Computed values

Task: estimate the HSE06 result for W replacing Ga, with added H, close to the interface of the a-SiO2/a-InGaZnO4 heterostructure, model no. 2 (d_int = 6.8 Å (in a-InGaZnO4, from interface #1)) (remark: one site in one model; includes a wider rearrangement of the stack; an unsure charge correction; not checked against measurements).
Answer: binding energy (positive if bound) relative to a free H atom (Fermi level at the VBM of amorphous InGaZnO4) 5.97 eV, binding energy (positive if bound) relative to a free H atom (Fermi level at mid-gap of amorphous InGaZnO4) 4.66 eV and binding energy (positive if bound) relative to a free H atom (Fermi level at the CBM of amorphous InGaZnO4) 3.35 eV

Q: What does r2SCAN give for an O vacancy with added H near the interface of amorphous Al2O3 on amorphous InGaZnO4 (2.0 Å into the amorphous Al2O3 from interface 1) (remark: one site in one model; a lower structure may be missing; the passivant doesn't stay bonded at the defect; includes a wider rearrangement of the stack; its depth differs with its charge; not checked against measurements)?
A: The binding energy (positive if bound) relative to a free H atom (Fermi level at the VBM of amorphous InGaZnO4) is 5.84 eV, the binding energy (positive if bound) relative to a free H atom (Fermi level at mid-gap of amorphous InGaZnO4) is 5.09 eV and the binding energy (positive if bound) relative to a free H atom (Fermi level at the CBM of amorphous InGaZnO4) is 4.33 eV.